Simulation summary

HISS gives a Si dangling bond (backed by three O) with added NH2 near the interface of SiO2 on Si(110) (4.3 Å into the amorphous SiO2 from interface 2) (remark: one site in one model; the site was built around H, so may be tight; a lower structure may be missing; not checked against measurements) an energy of the passivation reaction with N2 and H2 molecules as atom reservoirs, Fermi level at the mid-gap of Si, exothermic < 0 of -3.35 eV and a ΔE_rxn for passivation (NH3 in, 1/2 H2 out, EF at Si midgap, neg. = exothermic) of -2.13 eV.